Computed values

a-In-Ga-O (cation ratio In:Ga = 1:5), O atom (bonded to 3 Ga; 3.42 Å from the defect) at an O vacancy holding one H (charge -1; as H on metal; the missing O was bonded to 3 Ga; nearest metals Ga at 1.7 Å, Ga at 1.8 Å, Ga at 2.2 Å, In at 3.2 Å and Ga at 3.4 Å) by LAK on r2SCAN geometries (remark: such values missed their lab check; a learned potential made the glass; metals trap two of the electrons, and in HSE06 such forms are almost never as stable as charge +1) -> quadrupole coupling C_Q of ¹⁷O 4.78 MHz
a-In-Zn-O (cation ratio In:Zn = 5:1), O atom (bonded to 3 In and 1 Zn; 2.79 Å from the defect) at interstitial H (charge -1; as a hydroxyl; nearest metals Zn at 2.5 Å, In at 2.7 Å, In at 2.9 Å, In at 2.9 Å and In at 3.1 Å) by HSE06 on r2SCAN geometries (remark: such values missed their lab check; a learned potential made the glass; it may ionize in a larger cell; metals trap two of the electrons, and in HSE06 such forms are almost never as stable as charge +1; includes a lasting rearrangement of the glass) -> quadrupole coupling C_Q of ¹⁷O 3.27 MHz
a-In-Zn-O (cation ratio In:Zn = 2:1), O atom (bonded to 3 In and 1 Zn at 1.98 to 2.35 Å), defect-free, quenched sample 5 by DFT-r2SCAN (remark: such values missed their lab check; a learned potential made the glass) -> quadrupole coupling C_Q of ¹⁷O 2.06 MHz, field-gradient asymmetry η 0.57
a-Ga-Zn-O (cation ratio Ga:Zn = 1:1), O atom (bonded to 2 Ga and 1 Zn; 3.00 Å from the defect) at interstitial H (charge +1; as a hydroxyl; nearest metals Ga at 2.4 Å, Ga at 2.4 Å, Zn at 2.5 Å, Zn at 2.6 Å and Zn at 2.9 Å) by HSE06 on r2SCAN geometries (remark: such values missed their lab check; a learned potential made the glass) -> quadrupole coupling C_Q of ¹⁷O -5.71 MHz